DFT results

Calculations on SrLaCuTe<sub>3</sub> in P2<sub>1</sub>/m, #11 with WC (remark: doubtful: it includes the strain energy of another functional's geometry) yield a ΔH<sub>f</sub> of -1.2 eV/atom.